monoclinic La4RuSn [C2/c], Sr replacing La (next to 8 La, 2 Ru and 2 Sn), 1 in every 16 substituted / r2SCAN meta-GGA (remark: doubtful: the cells may differ in a second way, such as a distortion that only some of them made, so their differences needn't come from the stated change) / ΔE_sub 0.33 eV